hydroxylated monoclinic HfO2(-111), with 2.3 terminal OH and 2.3 bridging OH per nm², N atom (bonded to O and Co) of intact adsorbed Co(CO)3(NO), coverage 0.76 per nm² by HSE06 ΔSCF on r²SCAN+rVV10 geometries (remark: its lab check passed, but had no case like this; a bond of the surface opens) → N 1s BE (vs. E_vac of the adsorbate-free surface, one-point calibration to experiment) 405.73 eV
amorphous Si3N4 with 4.3 F and 4.3 NH per nm², surface N atom (bonded to H and 2 Si, and to Hf of the adsorbate; 0.8 Å below the adsorbate-free surface's top heavy atom) beside intact adsorbed HfCl4, coverage 0.86 per nm² by HSE06 ΔSCF on r²SCAN+rVV10 geometries (remark: its lab check passed, but had no case like this; one small patch, and a learned potential made the glass; the surface is metastable, as it has a lower form) → N 1s BE (vs. E_vac of the adsorbate-free surface, one-point calibration to experiment) 403.56 eV, N 1s core-level shift with respect to the substrate line 0.65 eV